DFT results

Compound, Case, Theory, Remark, "Surface energy σ (mean of both faces, relative to the crystal and free H2O at 0 K) [J/m2]"
"substrate-free Hf0.5Zr0.5O2 film with a thickness of 6 cation layers, cut parallel to the (010) plane of the polar Pca21 crystal", "polar along c, Hf and Zr ordered in alternate layers, after adsorption of 3 H2O on each face of the 27 Å² cell", r2SCAN+rVV10, this method missed its lab check, -0.5